Simulation summary

InFeGaF6 [C2, no. 5] (spins up-down-up-down) was studied in PBEsol+U, where its net magnetic moment μ equals 0.00 μ_B/atom.
Ba2CaRuSe6 [I4/m, no. 87] was studied in r²SCAN, where its net magnetic moment μ equals 0.00 μ_B/atom.
Within BEEF-vdW, FeCo2B [Pnma, no. 62] is found to have a net magnetic moment μ of 1.21 μ_B/atom.
Within PBEsol, Sr2RuZnO6 [C2/m, no. 12] is found to have a net magnetic moment μ of 0.20 μ_B/atom.
Within r2SCAN+D3(BJ), C16H28CuN2O2 [C2/c, no. 15] (-1.5% biaxial strain in the (100) plane) is found to have a net magnetic moment μ of 0.02 μ_B/atom.
Within LDA, Ni5Au [P4/mmm, no. 123] is found to have a net magnetic moment μ of 0.42 μ_B/atom.
Within r²SCAN, cobalt aluminide [P213, no. 198] (on the lattice of PtAl) is found to have a net magnetic moment μ of 0.54 μ_B/atom.
NpCuPO [P4/nmm, no. 129] (+1.6% uniaxial strain along [001]) was studied in HSE06, where its net magnetic moment μ equals 0.75 μ_B/atom.
Within PBEsol+SOC, Ni5Au3 [Cmmm] is found to have a net magnetic moment μ of 0.26 μ_B/atom.
Within r²SCAN, MnPt6Ni5 [Immm, no. 71] (remark: doubtful: two programs disagree under PBEsol) is found to have a net magnetic moment μ of 0.87 μ_B/atom.
Within rev-vdW-DF2, Ti2VSSe5 [P3m1, no. 156] is found to have a net magnetic moment μ of 0.11 μ_B/atom.
Within LDA, rhenium hexafluoride [R-3, no. 148] is found to have a net magnetic moment μ of 0.14 μ_B/atom.
Co6AlGaSi4 [P6/mmm] was studied in r²SCAN (remark: doubtful), where its net magnetic moment μ equals 0.15 μ_B/atom.
MnNiGe [P63/mmc] (spins parallel) was studied in LDA (VWN), where its net magnetic moment μ equals 0.84 μ_B/atom.
CrIr5 [Cmmm, no. 65] (spins 120° spiral) was studied in WC, where its net magnetic moment μ equals 0.00 μ_B/atom.
Within PBEsol+SOC, NiCu2Mn2O6 [R3, no. 146] is found to have a net magnetic moment μ of 0.18 μ_B/atom.